- BiP in P2/m: WC electronic DOS in a window of about ±0.4 eV centered on the Fermi energy 0.187 states/eV per atom
- Nb4WSe10 in Cm: r2SCAN+rVV10 electronic DOS in a window of about ±0.4 eV centered on the Fermi energy 0.589 states/eV per atom
- CaSc2In9 in P4/mmm, neutral native Ca interstitial, supercell of 24 atoms: MGGAC electronic DOS in a window of about ±0.4 eV centered on the Fermi energy 0.423 states/eV per atom
- CeRhP in I41md: r2SCAN electronic DOS in a window of about ±0.4 eV centered on the Fermi energy 2.094 states/eV per atom
- CaYPd6 in P4/mmm, La substituting for Ca, site fraction 1/4: HSE06 electronic DOS in a window of about ±0.4 eV centered on the Fermi energy 0.309 states/eV per atom
- Pt3Al in P4/mbm: SG4 electronic DOS in a window of about ±0.4 eV centered on the Fermi energy 0.537 states/eV per atom
- Mg14InGa in P4/mmm: PBEsol (remark: doubtful) electronic DOS in a window of about ±0.4 eV centered on the Fermi energy 0.385 states/eV per atom
- Mg4Ta3MnN8 in R-3m: HSE06 electronic DOS in a window of about ±0.4 eV centered on the Fermi energy 0.145 states/eV per atom, spin polarization near the Fermi level -1.79 %, highest spin moment of any atom 4.236 μ_B
- LaAuZnAs2 in P3m1, In substituting for Zn, site fraction 1/9: HSE06 (remark: doubtful) electronic DOS in a window of about ±0.4 eV centered on the Fermi energy 0.158 states/eV per atom
- Ni2In3 in P-3m1, Y substituting for In (6-fold site), 11.1% Y-doped: rev-vdW-DF2 electronic DOS in a window of about ±0.4 eV centered on the Fermi energy 0.373 states/eV per atom
- Sr2UCoO6 in Fm-3m: r2SCAN (remark: doubtful) electronic DOS in a window of about ±0.4 eV centered on the Fermi energy 0.494 states/eV per atom, spin polarization near the Fermi level -64.49 %, largest normal-mode wavenumber at the simulation cell's Brillouin-zone center 600.0 1/cm
- Sc4ZnN3 in P63/mmc, Fe substituting for Zn, 25% Fe-doped: r2SCAN electronic DOS in a window of about ±0.4 eV centered on the Fermi energy 0.349 states/eV per atom, highest spin moment of any atom 2.991 μ_B